Formula & Space group & System & Theory & Remark & Result \\
\hline
Hf$_5$N$_4$ & I4/m, #87 & (110) in-plane biaxial strain of -2.4% & r2SCAN meta-GGA & - & lattice constant c 4.448 Å; mass per unit volume 14.15 g/cm3; mean nearest-neighbour distance 2.190 Å; minimum distance from N to its nearest neighbors 2.165 Å; longest N–X distance (X = first-shell neighbor) 2.287 Å; ε$_{zz}$ (z normal to the (110) plane) 1.895 % \\
VMgI$_4$ & C2/m, #12 & all spins aligned parallel & LMBJ & - & maximum local spin moment 2.604 μ_B \\
AlIrTcTa & P4$_2$/mmc, #131 & - & optB88-vdW & doubtful: it includes the strain energy of another functional's geometry & energy per atom referenced to the F$\bar{4}$3m atomic arrangement 55.80 meV/atom \\
NbTiSr$_2$O$_6$ & I4/m, #87 & - & PBEsol+DMFT & - & computed bandgap energy 0.00 eV \\